{"formula": "Fe6AlGe", "sg": "P-6m2", "case": "no spin", "xc": "PBEsol", "average DOS within approximately ±0.2 eV of the Fermi level [states/eV per atom]": 2.402, "energy difference E − E(FM start) [meV per Fe atom]": 224.8}
{"formula": "monoclinic Sc2FeRu3C2P2", "sg": "Cm", "xc": "vdW-DF2", "average DOS within approximately ±0.2 eV of the Fermi level [states/eV per atom]": 0.415}
{"formula": "tetragonal SrLaRu2Pb2", "sg": "P4mm", "xc": "AM05+SOC", "remark": "doubtful: the average over energy may be far from the value at the Fermi level itself, and can even change the other way", "average DOS within approximately ±0.2 eV of the Fermi level [states/eV per atom]": 0.817}
{"formula": "Ag3Sn", "sg": "Fm-3m", "case": "on the lattice of Pd3Sn", "xc": "r2SCAN-L", "average DOS within approximately ±0.2 eV of the Fermi level [states/eV per atom]": 0.206, "Fermi-surface average of vF [10⁵ m/s]": 12.83}
{"formula": "rock-salt indium phosphide", "xc": "BLYP", "average DOS within approximately ±0.2 eV of the Fermi level [states/eV per atom]": 0.680, "Fermi-surface average of vF [10⁵ m/s]": 6.513, "shear modulus (VRH average) [GPa]": 28.61, "E_VRH [GPa]": 72.99, "single-crystal elastic constant C11 [GPa]": 103.8, "single-crystal elastic constant C12 [GPa]": 29.40, "experiment": "InP (F-43m): shear modulus = 33 GPa, Young's modulus = 89 GPa"}
{"formula": "monoclinic PtReS4", "sg": "C2/m", "xc": "rev-vdW-DF2", "average DOS within approximately ±0.2 eV of the Fermi level [states/eV per atom]": 0.523, "shear modulus (VRH average) [GPa]": 35.86, "E_VRH [GPa]": 89.16, "Poisson's ratio νH in the Hill approximation": 0.243}
{"formula": "rock-salt TaC", "sg": "Fm-3m", "xc": "GW (G0W0@PBEsol)", "average DOS within approximately ±0.2 eV of the Fermi level [states/eV per atom]": 0.292, "Fermi-surface average of vF [10⁵ m/s]": 10.36}
{"formula": "orthorhombic Sc2PSe", "sg": "Pmmn", "xc": "r2SCAN", "average DOS within approximately ±0.2 eV of the Fermi level [states/eV per atom]": 0.331}
{"formula": "HfTi2Ga4", "sg": "Immm", "xc": "HSE06", "average DOS within approximately ±0.2 eV of the Fermi level [states/eV per atom]": 0.349}
{"formula": "orthorhombic HfMoZr2Si4", "sg": "Pmmm", "xc": "HSE06", "average DOS within approximately ±0.2 eV of the Fermi level [states/eV per atom]": 0.364}
{"formula": "monoclinic AuGe4BiSb4", "sg": "P2", "case": "at 3 GPa", "xc": "optPBE-vdW", "average DOS within approximately ±0.2 eV of the Fermi level [states/eV per atom]": 0.496}
{"formula": "trigonal Ir2Ni", "sg": "P-3m1", "xc": "vdW-DF2", "average DOS within approximately ±0.2 eV of the Fermi level [states/eV per atom]": 1.563, "Fermi-surface average of vF [10⁵ m/s]": 3.435}
{"formula": "trigonal In2Hf3N4", "sg": "P-3m1", "xc": "AM05", "average DOS within approximately ±0.2 eV of the Fermi level [states/eV per atom]": 0.213}
{"formula": "monoclinic HfNbCoGe2", "sg": "C2/m", "case": "+1% biaxial strain in the (001) plane", "xc": "r2SCAN", "average DOS within approximately ±0.2 eV of the Fermi level [states/eV per atom]": 0.494, "energy relative to the unstrained structure [meV per atom]": 2.866, "average in-plane stress (tensile positive) [GPa]": 2.977}
{"formula": "tetragonal Au5Ag4", "sg": "I4/mmm", "xc": "PBEsol", "average DOS within approximately ±0.2 eV of the Fermi level [states/eV per atom]": 0.263}
{"formula": "orthorhombic WAlO4", "sg": "Cmmm", "case": "+1.5% uniaxial strain along [010], other dimensions held", "xc": "PBEsol", "average DOS within approximately ±0.2 eV of the Fermi level [states/eV per atom]": 0.228, "energy relative to the unstrained structure [meV per atom]": 2.950, "uniaxial stress (+ tensile, − compressive) [GPa]": 6.115}